gas-phase reaction of RhH(CO)3 with H2O giving the oxidative-addition product RhH2(OH)(CO)3 by r2SCAN-D4//ωB97X-D3(BJ) (remark: the same calculation in ωB97M-V missed its lab check on transition metals' reaction enthalpies; a species has a lower, rearranged form) → ΔH of reaction at 298 K 62.7 kJ mol⁻¹
the gas-phase reaction Pt(PF3)4 → Pt(PF3)3 + PF3 by r2SCAN+rVV10//PBE0-D3(BJ) (remark: not checked against measurements) → molar reaction enthalpy at 298 K 129.5 kJ mol⁻¹
gas-phase reaction SiCl3(CH2CH2CH3) + Si(OH)(OSiH3)3 → SiCl2(OH)(CH2CH2CH3) + SiCl(OSiH3)3, second reactant: a molecular model of a lone silanol; surface modeled: silica by PW6B95-D3(BJ)//ωB97X-D3(BJ) (remark: not checked against measurements) → ΔH of reaction at 298 K -3.0 kJ mol⁻¹
the gas-phase reaction HfCl4 + Si(OH)(OSiH3)3 → Hf(OH)Cl3 + SiCl(OSiH3)3, second reactant: a molecular model of a lone silanol; surface modeled: silica by CCSD(T)//ωB97X-D3(BJ) (remark: not checked against measurements) → ΔH of reaction at 298 K 26.0 kJ mol⁻¹
gas-phase reaction Al(CH3)2I → Al(CH3) + CH3I by PBE0-D3(BJ) (remark: not checked against measurements) → molar reaction enthalpy at 298 K 320.4 kJ mol⁻¹, reaction entropy change, ΔSr, at 298 K and 1 bar 126 J/(mol K)
the gas-phase reaction SiCl4 → SiCl3 + Cl by r2SCAN-D4//PBE0-D3(BJ) → molar reaction enthalpy at 298 K 441.7 kJ mol⁻¹
gas-phase reaction GeMe3(NMe2) → GeHMe3 + MeN=CH2 by r2SCAN-D4//PBE0-D3(BJ) (remark: not checked against measurements) → enthalpy change of the reaction at 298 K 105.0 kJ mol⁻¹
gas-phase reaction WOCl2 → WCl2 + O by ωB97M-V//PBE0-D3(BJ) (remark: not checked against measurements; a ground state's spin is unsure) → molar reaction enthalpy at 298 K 724.1 kJ mol⁻¹
gas-phase reaction Sb(NEt2)3 → SbH(NEt2)2 + EtN=CHMe by CCSD(T)//PBE0-D3(BJ) (remark: not checked against measurements) → enthalpy change of the reaction at 298 K 89.2 kJ mol⁻¹
gas-phase reaction Al(Me-amd)(C2H5)2 → Al(Me-amd) + CH3CH2CH2CH3, Me-amd: N,N'-dimethylacetamidinate by r2SCAN+rVV10//PBE0-D3(BJ) (remark: not checked against measurements) → molar reaction enthalpy at 298 K 163.6 kJ mol⁻¹
protonolysis reaction HfI4(g) + CH3OH(g) → Hf(CH3O)I3(g) + HI(g) by CCSD(T)//ωB97X-D3(BJ) (remark: the same calculation in ωB97M-V missed its lab check on transition metals' reaction enthalpies) → ΔH of reaction at 298 K -23.2 kJ mol⁻¹
gas-phase formation of Nb(CH3)I4 and Al(CH3)2I from NbI5 and Al(CH3)3 via ligand exchange by ωB97M-V//ωB97X-D3(BJ) (remark: not checked against measurements) → ΔH of reaction at 298 K -44.1 kJ mol⁻¹, ΔG of reaction at 100 °C and 1 bar -49.6 kJ mol⁻¹, ΔG of reaction at 200 °C and 1 bar -51.5 kJ mol⁻¹, ΔG of reaction at 300 °C and 1 bar -53.4 kJ mol⁻¹, ΔG of reaction at 400 °C and 1 bar -55.5 kJ mol⁻¹
gas-phase reaction Ag(Me-amd) + H2O → Ag(OH) + HMe-amd, Me-amd: N,N'-dimethylacetamidinato by ωB97M-V//PBE0-D3(BJ) (remark: not checked against measurements) → enthalpy change of the reaction at 298 K 48.2 kJ mol⁻¹, ΔGr at 298 K and 1 bar 43 kJ mol⁻¹, ΔGr at 500 K and 1 bar 39 kJ mol⁻¹, ΔGr at 700 K and 1 bar 35 kJ mol⁻¹
gas-phase reaction Zr(NMe2)4 + HF → ZrF(NMe2)3 + HNMe2 by PBE0-D3(BJ) (remark: not checked against measurements) → enthalpy change of the reaction at 298 K -116.3 kJ mol⁻¹, ΔS(298 K, 1 bar) for the reaction 26 J/(mol K)
the gas-phase protolysis MoH2Cp2 + N2H4 → MoH(NH2NH)Cp2 + H2 by r2SCAN-D4//ωB97X-D3(BJ) (remark: the same calculation in ωB97M-V missed its lab check on transition metals' reaction enthalpies) → ΔH of reaction at 298 K 34.5 kJ mol⁻¹
the gas-phase silylation SiH3N(CH3)2 + SiH2Cl2 → CH3N(CH3)SiH2SiHCl2 + H2 by ωB97M-V//ωB97X-D3(BJ) (remark: not checked against measurements) → ΔH of reaction at 298 K 13.8 kJ mol⁻¹, ΔG of reaction at 100 °C and 1 bar 32.0 kJ mol⁻¹, ΔG of reaction at 200 °C and 1 bar 37.3 kJ mol⁻¹, ΔG of reaction at 300 °C and 1 bar 42.5 kJ mol⁻¹, ΔG of reaction at 400 °C and 1 bar 47.5 kJ mol⁻¹
gas-phase reaction Ir(acac)3 → Ir(acac)2 + acac, acac: acetylacetonate by PBE0-D3(BJ) (remark: not checked against measurements) → molar reaction enthalpy at 298 K 304.3 kJ mol⁻¹, reaction entropy change, ΔSr, at 298 K and 1 bar 233 J/(mol K)
gas-phase reaction SnCl2 + H2O → SnCl(OH) + HCl by PBE0-D3(BJ) (remark: not checked against measurements) → enthalpy change of the reaction at 298 K 57.5 kJ mol⁻¹, ΔS(298 K, 1 bar) for the reaction -3 J/(mol K)
gas-phase reaction SiCl3(CH2CH2CH3) + cyclo[OSiH2OSiH2OSiH2] → SiCl2(CH2CH2CH3)(OSiH2OSiH2OSiH2Cl), second reactant: a molecular model of a siloxane ring of three Si; surface modeled: silica by PBE0-D3(BJ)//ωB97X-D3(BJ) (remark: not checked against measurements) → ΔH of reaction at 298 K -46.8 kJ mol⁻¹
gas-phase formation of MoOCl2I and SiH2ClI from MoOCl3 and SiH2I2 via ligand exchange by PW6B95-D3(BJ)//ωB97X-D3(BJ) (remark: not checked against measurements) → ΔH of reaction at 298 K -25.4 kJ mol⁻¹
gas-phase reaction AlBr2Cl → AlBr2 + Cl by RPBE//PBE0-D3(BJ) (remark: not checked against measurements) → molar reaction enthalpy at 298 K 432.2 kJ mol⁻¹
gas-phase protolysis Ir(acac)(CO)2 + HCOOH → Ir(HCOO)(CO)2 + Hacac, Hacac: acetylacetone (enol), acac: acetylacetonate by PW6B95-D3(BJ)//ωB97X-D3(BJ) (remark: the same calculation in ωB97M-V missed its lab check on transition metals' reaction enthalpies) → ΔH of reaction at 298 K 49.7 kJ mol⁻¹
gas-phase reaction BCl3 + HF → BFCl2 + HCl by ωB97M-V//PBE0-D3(BJ) → enthalpy change of the reaction at 298 K -61.4 kJ mol⁻¹, ΔGr at 298 K and 1 bar -65 kJ mol⁻¹, ΔGr at 500 K and 1 bar -67 kJ mol⁻¹, ΔGr at 700 K and 1 bar -68 kJ mol⁻¹
the gas-phase oxidative addition CuCl + CH3CH2I → Cu(C2H5)ClI by PW6B95-D3(BJ)//ωB97X-D3(BJ) (remark: the same calculation in ωB97M-V missed its lab check on transition metals' reaction enthalpies; a species has a lower, rearranged form; a species is a high-lying triplet, not what would really form) → ΔH of reaction at 298 K 43.7 kJ mol⁻¹
reaction RhCl(CO)2(g) + SiH2Cl2(g) → Rh(SiHCl2)(CO)2(g) + HCl(g) by PBE0-D3(BJ)//ωB97X-D3(BJ) (remark: not checked against measurements) → ΔH of reaction at 298 K 7.8 kJ mol⁻¹
gas-phase reaction Zn(C2H5)Br → ZnHBr + C2H4 by PBE0-D3(BJ) (remark: not checked against measurements) → molar reaction enthalpy at 298 K 121.0 kJ mol⁻¹, reaction entropy change, ΔSr, at 298 K and 1 bar 134 J/(mol K)
gas-phase formation of SiH(OCH3)3 and CH3OSiH2SiH3 from Si(OCH3)4 and Si2H6 via ligand exchange by CCSD(T)//ωB97X-D3(BJ) (remark: not checked against measurements) → ΔH of reaction at 298 K 43.5 kJ mol⁻¹
gas-phase reaction Al(N(CH3)2)I2 → AlI2 + N(CH3)2 by r2SCAN-D4//PBE0-D3(BJ) (remark: not checked against measurements) → molar reaction enthalpy at 298 K 342.3 kJ mol⁻¹
gas-phase reaction Ta(NtBu)(NMe2)3 + H2O → Ta(NtBu)(NMe2)2(OH) + HNMe2 by r2SCAN-D4//PBE0-D3(BJ) (remark: not checked against measurements) → enthalpy change of the reaction at 298 K -49.1 kJ mol⁻¹
gas-phase reaction Si(CH3)3(N(CH3)2) + HOSiH2OSiH2OH → Si(CH3)3(OSiH2OSiH2OH) + HN(CH3)2, second reactant: a molecular model of a pair of neighbouring silanols; surface modeled: silica by CCSD(T)//ωB97X-D3(BJ) (remark: not checked against measurements) → ΔH of reaction at 298 K -70.2 kJ mol⁻¹
gas-phase reaction CH3NNH → CH3 + NHN by ωB97M-V//PBE0-D3(BJ) → molar reaction enthalpy at 298 K 218.4 kJ mol⁻¹
the gas-phase ligand exchange Nb((CH3)3CN)(N(CH3)2)3 + Al(CH3)3 → Nb((CH3)3CN)(N(CH3)2)2(CH3) + Al(N(CH3)2)(CH3)2 by PW6B95-D3(BJ)//ωB97X-D3(BJ) (remark: not checked against measurements) → ΔH of reaction at 298 K 1.1 kJ mol⁻¹